Ca₃Mg₂Zn₉ in Immm by r2SCAN -> calcium 3d density of states at the Fermi energy per eV per calcium atom 0.54, zinc 3d density of states at the Fermi energy per eV per zinc atom 0.005
Hf₅In₃P in P6₃/mcm by r2SCAN -> hafnium 5d density of states at the Fermi energy per eV per hafnium atom 0.75, indium 5s density of states at the Fermi energy per eV per indium atom 0.006, indium 5p density of states at the Fermi energy per eV per indium atom 0.15, phosphorus 3p density of states at the Fermi energy per eV per phosphorus atom 0.15
PtRh₂Te₆ in P3̄1m by r²SCAN+rVV10 -> platinum 5d density of states at the Fermi energy per eV per platinum atom 0.11, rhodium 4d density of states at the Fermi energy per eV per rhodium atom 0.25, tellurium 5s density of states at the Fermi energy per eV per tellurium atom 0.012, tellurium 5p density of states at the Fermi energy per eV per tellurium atom 0.42
Cu₁₄InGa in P4/mmm by r2SCAN -> copper 3d density of states at the Fermi energy per eV per copper atom 0.10, indium 5s density of states at the Fermi energy per eV per indium atom 0.11, indium 5p density of states at the Fermi energy per eV per indium atom 0.45, gallium 4s density of states at the Fermi energy per eV per gallium atom 0.11, gallium 4p density of states at the Fermi energy per eV per gallium atom 0.46
MoCrFe in R3̄m by r2SCAN -> molybdenum 4d density of states at the Fermi energy per eV per molybdenum atom 1.24, chromium 3d density of states at the Fermi energy per eV per chromium atom 1.05, iron 3d density of states at the Fermi energy per eV per iron atom 0.97
Sc₂Zn₃Al₃ in Pm by r2SCAN -> scandium 3d density of states at the Fermi energy per eV per scandium atom 0.74, zinc 3d density of states at the Fermi energy per eV per zinc atom 0.017, aluminum 3p density of states at the Fermi energy per eV per aluminum atom 0.34
SrNi₅P₂ in Immm by r2SCAN -> strontium 4d density of states at the Fermi energy per eV per strontium atom 0.28, nickel 3d density of states at the Fermi energy per eV per nickel atom 0.74, phosphorus 3p density of states at the Fermi energy per eV per phosphorus atom 0.42
SrLa₃As₄ in P2/c by r²SCAN+rVV10 -> strontium 4d density of states at the Fermi energy per eV per strontium atom 0.32, lanthanum 5d density of states at the Fermi energy per eV per lanthanum atom 0.20, lanthanum 4f density of states at the Fermi energy per eV per lanthanum atom 0.15, arsenic 4s density of states at the Fermi energy per eV per arsenic atom 0.003, arsenic 4p density of states at the Fermi energy per eV per arsenic atom 1.13
Sc₄Pd₁₅Sn in P4/mmm by r2SCAN -> scandium 3d density of states at the Fermi energy per eV per scandium atom 0.31, palladium 4d density of states at the Fermi energy per eV per palladium atom 0.40, tin 5s density of states at the Fermi energy per eV per tin atom 0.023, tin 5p density of states at the Fermi energy per eV per tin atom 0.23
Na₂CaLuF₈ in I4̄m2 by r2SCAN -> calcium 3d density of states at the Fermi energy per eV per calcium atom 0.015, lutetium 5d density of states at the Fermi energy per eV per lutetium atom 0.007, lutetium 4f density of states at the Fermi energy per eV per lutetium atom 0.70, fluorine 2p density of states at the Fermi energy per eV per fluorine atom 0.72
Mg5Ni in C2/m by r2SCAN -> nickel 3d density of states at the Fermi energy per eV per nickel atom 0.44
LaRu₃Ga₂ in P6/mmm by r2SCAN -> lanthanum 5d density of states at the Fermi energy per eV per lanthanum atom 0.47, lanthanum 4f density of states at the Fermi energy per eV per lanthanum atom 0.072, ruthenium 4d density of states at the Fermi energy per eV per ruthenium atom 0.93, gallium 4s density of states at the Fermi energy per eV per gallium atom 0.038, gallium 4p density of states at the Fermi energy per eV per gallium atom 0.27
Sc₃Ni₄As₄ in Immm by r2SCAN -> scandium 3d density of states at the Fermi energy per eV per scandium atom 0.35, nickel 3d density of states at the Fermi energy per eV per nickel atom 0.48, arsenic 4s density of states at the Fermi energy per eV per arsenic atom 0.019, arsenic 4p density of states at the Fermi energy per eV per arsenic atom 0.19
Cs₄Au₃Tl in Pmm2 by r2SCAN -> gold 5d density of states at the Fermi energy per eV per gold atom 0.025, thallium 6s density of states at the Fermi energy per eV per thallium atom 0.033, thallium 6p density of states at the Fermi energy per eV per thallium atom 1.70
BaPdAuIn₂ in P4/nmm by r2SCAN -> barium 5d density of states at the Fermi energy per eV per barium atom 0.47, palladium 4d density of states at the Fermi energy per eV per palladium atom 0.18, gold 5d density of states at the Fermi energy per eV per gold atom 0.075, indium 5s density of states at the Fermi energy per eV per indium atom 0.063, indium 5p density of states at the Fermi energy per eV per indium atom 0.57
MgPtZn2 in Pnma by r2SCAN -> platinum 5d density of states at the Fermi energy per eV per platinum atom 0.14, zinc 3d density of states at the Fermi energy per eV per zinc atom 0.008
LaCu2Zn3 in P6/mmm by r2SCAN -> lanthanum 5d density of states at the Fermi energy per eV per lanthanum atom 1.11, lanthanum 4f density of states at the Fermi energy per eV per lanthanum atom 0.12, copper 3d density of states at the Fermi energy per eV per copper atom 0.094, zinc 3d density of states at the Fermi energy per eV per zinc atom 0.009
ScIr₂Zn in P4/mmm by r2SCAN -> scandium 3d density of states at the Fermi energy per eV per scandium atom 0.31, iridium 5d density of states at the Fermi energy per eV per iridium atom 0.71, zinc 3d density of states at the Fermi energy per eV per zinc atom 0.016
Ag₃TiS₄ in P4̄3m by r²SCAN+rVV10 -> silver 4d density of states at the Fermi energy per eV per silver atom 0.40, titanium 3d density of states at the Fermi energy per eV per titanium atom 0.058, sulfur 3p density of states at the Fermi energy per eV per sulfur atom 0.73
YbFe4Al8 in I4/mmm by r2SCAN -> ytterbium 5d density of states at the Fermi energy per eV per ytterbium atom 0.40, ytterbium 4f density of states at the Fermi energy per eV per ytterbium atom 1.31, iron 3d density of states at the Fermi energy per eV per iron atom 0.83, aluminum 3p density of states at the Fermi energy per eV per aluminum atom 0.18
Ni2SeS in Cmm2 by r2SCAN -> nickel 3d density of states at the Fermi energy per eV per nickel atom 1.21, selenium 4p density of states at the Fermi energy per eV per selenium atom 0.78, sulfur 3p density of states at the Fermi energy per eV per sulfur atom 0.66
HfZrNiIr in F-43m by r2SCAN -> hafnium 5d density of states at the Fermi energy per eV per hafnium atom 0.70, zirconium 4d density of states at the Fermi energy per eV per zirconium atom 0.85, nickel 3d density of states at the Fermi energy per eV per nickel atom 0.67, iridium 5d density of states at the Fermi energy per eV per iridium atom 0.49
Pd₆Au₅S in Immm by r2SCAN -> palladium 4d density of states at the Fermi energy per eV per palladium atom 0.39, gold 5d density of states at the Fermi energy per eV per gold atom 0.10, sulfur 3p density of states at the Fermi energy per eV per sulfur atom 0.67
LaPd₄Ga₆ in P6̄m2 by r2SCAN -> lanthanum 5d density of states at the Fermi energy per eV per lanthanum atom 0.57, lanthanum 4f density of states at the Fermi energy per eV per lanthanum atom 0.087, palladium 4d density of states at the Fermi energy per eV per palladium atom 0.21, gallium 4s density of states at the Fermi energy per eV per gallium atom 0.067, gallium 4p density of states at the Fermi energy per eV per gallium atom 0.28